Computed values

C23H22BrN3O3 [P1] by r2SCAN+rVV10 => theoretical direct band gap 3.32 eV
C12H2F8N2S4 [P2_1/c] by r2SCAN+rVV10 => theoretical direct band gap 2.98 eV
Na3LiZr2O6 [C2/m] by HSE06 hybrid DFT => theoretical direct band gap 6.10 eV, theoretical band gap including spin-orbit coupling 6.05 eV
LiCa3RuO6 [R-3c] by HSE06 hybrid DFT => theoretical direct band gap 2.85 eV
La2PdTe3 [Pnma] by HSE06 hybrid DFT => theoretical direct band gap 0.67 eV, theoretical band gap including spin-orbit coupling 0.59 eV, theoretical SOC-corrected minimum direct gap 0.62 eV
Cr2ZnGeO6 [R3] by r2SCAN+U => theoretical direct band gap 2.82 eV
AgLaBaSe3 [Pnma] by HSE06 hybrid DFT => theoretical direct band gap 2.04 eV, theoretical band gap including spin-orbit coupling 2.01 eV
Fe2BaCsBr8 [P1] by HSE06 hybrid DFT => theoretical direct band gap 1.40 eV
Ga2InAs3 [Cc] by GW (G₀W₀@r2SCAN) => theoretical direct band gap 1.02 eV, spectral weight of the quasiparticle peak at the VBM 0.76, quasiparticle renormalization factor Z at the CBM 0.78, theoretical band gap including spin-orbit coupling 0.92 eV, theoretical SOC-corrected minimum direct gap 0.92 eV
Na3USe4 [Cmmm] by HSE06 hybrid DFT => theoretical direct band gap 1.85 eV
(C3H5ON2)(NO3) [Cc] by HSE06 hybrid DFT => theoretical direct band gap 5.32 eV, theoretical band gap including spin-orbit coupling 5.23 eV
Bi3Ba4F17 [P1] by HSE06 hybrid DFT => theoretical direct band gap 6.47 eV, theoretical band gap including spin-orbit coupling 5.44 eV, theoretical SOC-corrected minimum direct gap 5.46 eV
Mo2Ta2O11 [R-3m] by HSE06 hybrid DFT => theoretical direct band gap 4.06 eV, theoretical band gap including spin-orbit coupling 3.94 eV, theoretical SOC-corrected minimum direct gap 3.94 eV
CsSb2 [C2/m] by r2SCAN+rVV10 => theoretical direct band gap 0.43 eV, theoretical band gap including spin-orbit coupling 0.15 eV
K2TeBr4 [I4/mmm] by HSE06 hybrid DFT => theoretical direct band gap 2.69 eV, theoretical band gap including spin-orbit coupling 2.59 eV, theoretical SOC-corrected minimum direct gap 2.70 eV
C16H16F3NO4 [P-1] by HSE06 hybrid DFT => theoretical direct band gap 3.62 eV, theoretical band gap including spin-orbit coupling 3.60 eV